compound	space group	case	functional	surface formation energy [J/m^2]
rhombohedral ordered In0.75Ga0.25P0.5Sb0.5 (11-20) surface	R3m	d_slab = 8.6 Å	PBEsol	0.50
tetragonal Cs2TiClBr5 (100) surface	I4mm	d_slab = 14.9 Å	PBEsol	0.09